r²SCAN run on amorphous In-Zn oxide (In:Zn = 1:3), defect-free (remark: such values missed their lab check, which had only other elements; a learned potential made the glass) finished: per-sample mean magnitude of the ¹¹⁵In nuclear quadrupole coupling constant C_Q, averaged across 7 quenched samples = 189 MHz, mean absolute C_Q(¹¹⁵In), min. of 7 quenched samples = 179 MHz, ¹¹⁵In ⟨abs(C_Q)⟩ (max over 7 quenched cells) = 200 MHz, 1σ sample-to-sample spread in the mean absolute ¹¹⁵In quadrupolar coupling constant C_Q across 7 quenched samples = 8 MHz
HSE06 on r²SCAN geometries run on amorphous In-Ga-O with In:Ga = 1:5, 12 In atoms, pristine structure from quench run 5 (remark: such values missed their lab check, which had only other elements; a learned potential made the glass) finished: mean absolute C_Q(¹¹⁵In) (all sites) = 255 MHz, mean absolute ¹¹⁵In quadrupolar coupling constant C_Q over the 5 sites coordinated by 5 O atoms = 235 MHz, mean absolute ¹¹⁵In quadrupolar coupling constant C_Q over the 7 sites coordinated by 6 O atoms = 269 MHz
HSE06 on r²SCAN geometries run on amorphous InGaZnO_x (In/Ga/Zn molar ratio 2/1/2), 28 In atoms, pristine structure from quench run 5 (remark: such values missed their lab check, which had only other elements; a learned potential made the glass) finished: mean absolute C_Q(¹¹⁵In) (all sites) = 201 MHz, mean absolute ¹¹⁵In quadrupolar coupling constant C_Q over the 17 sites coordinated by 5 O atoms = 224 MHz, mean absolute ¹¹⁵In quadrupolar coupling constant C_Q over the 9 sites coordinated by 6 O atoms = 173 MHz
HSE06 on r²SCAN geometries run on amorphous In-Zn-O with In:Zn = 1:2, 24 In atoms, pristine structure from quench run 7 (remark: such values missed their lab check, which had only other elements; a learned potential made the glass) finished: mean absolute C_Q(¹¹⁵In) (all sites) = 201 MHz, mean absolute ¹¹⁵In quadrupolar coupling constant C_Q over the 8 sites coordinated by 5 O atoms = 200 MHz, mean absolute ¹¹⁵In quadrupolar coupling constant C_Q over the 16 sites coordinated by 6 O atoms = 202 MHz
r²SCAN run on amorphous InGaZnO_x (In/Ga/Zn molar ratio 1/4/1), 12 In atoms, pristine structure from quench run 4 (remark: such values missed their lab check, which had only other elements; a learned potential made the glass) finished: mean absolute C_Q(¹¹⁵In) (all sites) = 201 MHz, mean absolute ¹¹⁵In quadrupolar coupling constant C_Q over the 3 sites coordinated by 5 O atoms = 247 MHz, mean absolute ¹¹⁵In quadrupolar coupling constant C_Q over the 9 sites coordinated by 6 O atoms = 185 MHz
HSE06 on r²SCAN geometries run on amorphous InGaZnO_x (In/Ga/Zn molar ratio 1/3/6), 7 In atoms, pristine structure from quench run 5 (remark: such values missed their lab check, which had only other elements; a learned potential made the glass) finished: mean absolute C_Q(¹¹⁵In) (all sites) = 217 MHz, mean absolute ¹¹⁵In quadrupolar coupling constant C_Q over the 3 sites coordinated by 5 O atoms = 218 MHz, mean absolute ¹¹⁵In quadrupolar coupling constant C_Q over the 4 sites coordinated by 6 O atoms = 216 MHz
r²SCAN run on amorphous In-Ga-Zn oxide (In:Ga:Zn = 1:1:4), 12 In atoms, defect-free, quenched sample 6 (remark: such values missed their lab check, which had only other elements; a learned potential made the glass) finished: mean absolute C_Q(¹¹⁵In) (all sites) = 235 MHz, mean absolute ¹¹⁵In quadrupolar coupling constant C_Q over the 7 sites coordinated by 5 O atoms = 225 MHz, mean absolute ¹¹⁵In quadrupolar coupling constant C_Q over the 4 sites coordinated by 6 O atoms = 242 MHz
r²SCAN run on amorphous InGaZnO_x (In/Ga/Zn molar ratio 1/1/2), 18 In atoms, pristine structure from quench run 7 (remark: such values missed their lab check, which had only other elements; a learned potential made the glass) finished: mean absolute C_Q(¹¹⁵In) (all sites) = 205 MHz, mean absolute ¹¹⁵In quadrupolar coupling constant C_Q over the 6 sites coordinated by 5 O atoms = 212 MHz, mean absolute ¹¹⁵In quadrupolar coupling constant C_Q over the 11 sites coordinated by 6 O atoms = 199 MHz